DFT results

At the RPBE + dilute-defect thermodynamics with r2SCAN vibrations level, Hf_Al antisite paired with an Al interstitial in Al₃Hf in #139 (most stable of the geometries considered, tetragonal D0_22 (tI8) lattice) (remark: not checked against measurements) shows a log10 ceq (per lattice site) at 400 °C, stoichiometric composition of -14.6, a base-10 logarithm of the equilibrium number of defects per lattice site at 400 °C in off-stoichiometric material with 0.2 at.% excess aluminum of -22.3 and a base-10 logarithm of the equilibrium number of defects per lattice site at 400 °C in off-stoichiometric material with 0.2 at.% excess hafnium of -10.5.
According to r2SCAN meta-GGA, an In atom (neighbours O at 2.16, 2.18, 2.18, 2.25, 2.26 and 2.31 Å; nearest metal Zn at 3.03 Å; 4.94 Å from the defect) at an O vacancy (charge +1; the missing O was bonded to 1 In and 3 Zn; nearest metals Zn at 1.9 Å, In at 1.9 Å, Zn at 2.3 Å, Zn at 2.5 Å and Zn at 3.5 Å) in amorphous In-Ga-Zn oxide (In:Ga:Zn = 1:1:2) (remark: a learned potential made the glass; this form is never the stable one in HSE06) has a s-orbital spin population in the atom's PAW sphere of 0.001 electrons, a np↑ − np↓ within the atomic PAW sphere of 0.001 electrons and a spin-up minus spin-down d occupation in the atom's PAW sphere of 0.000 electrons.
According to ωB97X-D3(BJ), the Al(C₂H₅)₃ + N₂H₄ → Al(NH₂NH)(C₂H₅)₂ + C₂H₆ protolysis transition state in the gas phase (S = 0 pathway) has a length of the Al-C bond being cleaved of 2.16 Å, a Mayer bond order of the scissile aluminum–carbon bond of 0.60, a length of the H-N bond being cleaved of 1.32 Å, a Mayer bond order of the scissile hydrogen–nitrogen bond of 0.41, an incipient Al–N bond distance of 1.94 Å and an Al–N Mayer bond order (forming bond) of 0.67.
At the scalar-relativistic r2SCAN level, the isolated neutral Cu–Kr diatomic system (lowest-lying electronic state obtained) shows a HOMO energy at 1.2 Å of -3.44 eV, a HOMO energy at 1.3 Å of -3.53 eV, a HOMO energy at 1.4 Å of -3.58 eV, a HOMO energy at 1.5 Å of -3.62 eV, a HOMO energy at 1.6 Å of -3.66 eV and a HOMO energy at 1.8 Å of -3.77 eV.
According to r2SCAN+rVV10, Ru adatom on free-standing O-doped 1H-WS₂ monolayer (one upper-face S replaced by O) (where the adatom comes to rest after approaching the upper face) has a Bader charge on the Ru atom of 0.44 e, a Ru magnetic moment (Hirshfeld) of 1.57 Bohr magnetons, a total magnetization of 2 Bohr magnetons, a minimum Ru–S separation of 2.25 Å, a minimum Ru–O separation of 2.26 Å and a minimum Ru–W separation of 2.63 Å.
According to r2SCAN-D4//ωB97X-D3(BJ), the gas-phase dissociative electron attachment e⁻ + LaCl2(NMe2) → LaCl2⁻ + NMe2 (remark: not checked against measurements) has a 0 K thermochemical limit for the reaction of 2.29 eV.
According to transition-state theory on rev-vdW-DF2//r2SCAN+rVV10, tricarbonyl(2,3-dimethylbutadiene)ruthenium adsorbed on bare W(110) (1.13 nm² cell) (remark: this method missed its lab check on desorption) has an Arrhenius activation energy Ea,des for desorption of the intact molecule, T = 250 °C of 5.04 eV, a log10 of the rate constant for non-dissociative desorption in s⁻¹ at 150 °C of -38.3, a log10 of the rate constant for non-dissociative desorption in s⁻¹ at 250 °C of -26.8, a log10 of the rate constant for non-dissociative desorption in s⁻¹ at 350 °C of -19.1 and a log10 of the rate constant for non-dissociative desorption in s⁻¹ at 450 °C of -13.5.
At the HISS level, a regular O atom near the interface of amorphous HfO2 on amorphous InGa3Zn2O8 (5.8 Å into the amorphous HfO2 from interface 1, total charge +1, reaction: O-H → H on another O, sought towards the channel's middle) (remark: one path at one site in one model; an end point may not be fully relaxed; not checked against measurements) shows a reverse activation energy of 0.34 eV.
According to DFT-LDA, a bilayer of WSSe (S-W-Se from the bottom) on WSSe (Se-W-S from the bottom) in AbA CbC stacking (bottom-up stacking notation, uppercase anions) (remark: not checked against measurements) has an energy of the valence band top measured from the vacuum level above of -4.714 eV and a CB edge position vs. top vacuum level of -3.671 eV.
At the r2SCAN meta-GGA level, polar orthorhombic (Pca21) ZrO2 with Ti on 3.12% of the cation sites (stress-free, one quasi-random Zr31TiO64 cell, uniform polarization reversal with oxygen crossing the cation planes, through Pbcm) (remark: not checked against measurements) shows a ΔEsw (switching barrier) of 136.3 meV per formula unit, an end-point energy difference of the switching path (final minus initial) at fixed dopant arrangement of 0.1 meV per formula unit and a c-axis spontaneous polarization, half the polarization change on switching of 69.3 μC/cm².
According to PBEsol on HSE06 geometries, the complex formed by an O-site vacancy and an O-site vacancy in α-Al₂O₃ in #167 (defect charge -1, electron spin 1/2, point symmetry close to Ci) has a total aluminum spin population of 0.73 electrons and a total oxygen spin population of 0.27 electrons.
At the DD-PBE0 on HSE06 geometries level, Pt on Si's site in β-Si3N4 in P63/m (charge -3, spin 1/2, about C1 symmetry, nucleus: Si with 4 N at 1.66 to 1.77 Å, 3.26 Å from the atom with the most spin) (remark: the isotropic part lacks core polarization) shows a ²⁹Si a_iso of 6.57 MHz and a ²⁹Si dipolar hyperfine coupling T (A∥ = a_iso + 2T) of -1.47 MHz.
According to ωB97M-V//ωB97X-D3(BJ), the gas-phase ligand exchange Ru(EtCp)(dmpd) + Al(CH3)3 → Ru(dmpd)(CH3) + Al(EtCp)(CH3)2 (dmpd: 2,4-dimethylpentadienyl) (remark: not checked against measurements) has an enthalpy of the singlet transition state for step 1 of 2 relative to the separated reactants at 298 K of 124.1 kJ mol⁻¹.
According to DD-PBE0 on r2SCAN geometries, an extra Ba atom in FSG dielectric (SiOF) (7% F) (total cell charge 0, mean over cells of the lowest-energy site) (remark: not checked against measurements; the glass is a bond-switching model) has a solution energy relative to a free Ba atom of -2.29 eV.
According to B3LYP-D4/C-PCM, the intermediate in the aqueous cleavage of the Ge-O bond of GeH3-OH by F⁻ (3 further explicit waters, etchant at 1 mol/L, associative path; at this point: adduct) has a distance between the central Ge and the leaving O of 1.878 Å, a Ge–F bond distance (new bond) of 2.431 Å and a new bond–leaving group bond angle of 177 deg.
According to DFT (PBEsol), a single Ir atom adsorbed on the Cu(100) surface at a biaxial tensile strain of 3% (remark: not checked against measurements) has an activation energy for adatom hopping along the easiest direction of 1.266 eV and a barrier for replacement of a surface-layer atom by the adatom (exchange process) of 0.365 eV.
According to r2SCAN+rVV10//rev-vdW-DF2, O₂(ads) on Al₃Sc(111) with Al/Sc termination (remark: the same calculation in rev-vdW-DF2 missed its lab check; some starts fell apart, so it may be short-lived) has a surface binding energy of the adsorbate, Eb (negative if bound) of -3.62 eV and an energy of formation from H₂O(g) and H₂(g) of 1.35 eV.
According to ωB97M-V//ωB97X-D3(BJ), the gas-phase dissociative electron attachment e⁻ + AsMe2(iPr) → AsMe2 + iPr⁻ (remark: not checked against measurements) has a 0 K thermochemical limit for the reaction of 2.81 eV.
According to HSE06 on r2SCAN geometries, an O atom (bonded to 1 Ga and 2 Zn; 3.24 Å from the defect) at an O vacancy (charge 0; the missing O was bonded to 1 In, 1 Ga and 1 Zn; nearest metals Zn at 1.5 Å, Ga at 1.6 Å, In at 2.5 Å, Ga at 3.1 Å and Ga at 3.1 Å) in amorphous multicomponent oxide with In, Ga and Zn cations in a mole ratio of 1:3:2 (remark: such values missed their lab check; a learned potential made the glass; the sign means little, as η is near 1) has a NQCC C_Q for ¹⁷O of -3.75 MHz.
According to r2SCAN+rVV10, the reaction Sn-O + HF → Sn-F + H-O of one molecule with one Sn-O bond in amorphous phase of SnO₂ (for one 2.05 Å Sn–O bond chosen for its low-energy transition state, attacked Sn coordinated by 5 O, leaving O by 3 Sn, Sn–O–Sn angles 106° and 126° to that bond) (remark: this method missed its lab check on reaction energies; a learned potential made the glass; other bonds change too; the search is unsure in glasses with a metal; the molecule falls apart with no barrier; the attacked bond doesn't fully break) has a ΔGr (T = 25 °C, pi = 1 bar for every gas) of -0.63 eV, a ΔGr (T = 400 °C, pi = 1 bar for every gas) of -0.05 eV and a ΔGr (T = 900 °C, pi = 1 bar for every gas) of 0.70 eV.
At the RPBE//rev-vdW-DF2 level, the decomposition of H₂O* to OH* + H* over Mo(110) in the presence of coadsorbed cyclopentadienyl (Cp) at 2.3 nm⁻² (in-plane cell area 1.75 nm²) (remark: the clean surface's cell may differ in width) shows a transition-state destabilization relative to the clean surface, both energies referenced to the gas (positive = less stable) of 0.19 eV.
According to ωB97M-V//ωB97X-D3(BJ), gaseous Rh(iPr-amd) (name: (N,N'-diisopropylacetamidinato)rhodium) (remark: not checked against measurements; a ground state's spin is unsure; spin-contaminated) has a vertical ionization potential of 6.27 eV, an adiabatic ionisation energy of 6.13 eV and an EA (adiabatic) of 0.29 eV.
At the HSE06 on r2SCAN geometries level, a Zn atom (neighbours O at 1.90, 1.95, 2.07 and 2.11 Å; H at 1.77 Å; nearest metal Ga at 2.91 Å; 1.77 Å from the defect) at interstitial H (charge 0; as H on metal; nearest metals Zn at 1.8 Å, In at 2.4 Å, Zn at 2.6 Å, In at 2.7 Å and Zn at 2.8 Å) in amorphous InGaZnO4 of low density (5.24 g/cm³) (remark: a learned potential made the glass; the structure isn't a minimum in HSE06; the isotropic part lacks core polarization; this form is never the stable one in HSE06) shows a zinc-67 isotropic hyperfine constant of -77.4 MHz, a smallest-magnitude principal value of the ⁶⁷Zn hyperfine tensor of -62.9 MHz, a ⁶⁷Zn hyperfine coupling Ayy (intermediate-magnitude principal value) of -74.0 MHz and a zinc-67 principal hyperfine parameter A of largest magnitude of -95.2 MHz.
At the CCSD(T)//ωB97X-D3(BJ) level, the vapor-phase elimination of atomic Cl from WF₄Cl to give WF₄ (remark: not checked against measurements) shows a bond dissociation energy (BDE) at 0 K of 3.12 eV.